DFT results

PBEsol run on WN (space group C2/m) finished: minimum nearest-neighbour distance for W = 2.065 angstrom
r2SCAN run on Cs6TiCrO7 (space group Pc) finished: magnetization M = 0.13 μB per atom
PBE+D3(BJ) run on Sb2Te3 (space group R-3m) finished: lowest q = 0 optical phonon frequency ν_opt (minus sign if imaginary) = 51.69 1/cm
PBE+D3(BJ) run on InGaSSe (space group P3m1), biaxial ε_∥ = +4.5%, (0001) plane finished: E_strained − E_unstrained = 27.09 meV/atom, mean in-plane stress (negative in compression) = 3.571 GPa
PET-OMat-S (machine-learned potential) run on CuGaO2 (space group Pna21), -1.5% biaxial strain in the (100) plane finished: E_strained − E_unstrained = 2.861 meV/atom, mean in-plane stress (negative in compression) = -2.492 GPa
r2SCAN run on TiBr3, sheet finished: workfunction = 5.24 eV
PBEsol run on In2GaSbAs2 (space group P3m1) finished: mean atomic volume = 28.4 Å^3/atom
PBE run on CsCu3S2 (space group P-3m1) finished: conduction-band effective mass = 0.48 mₑ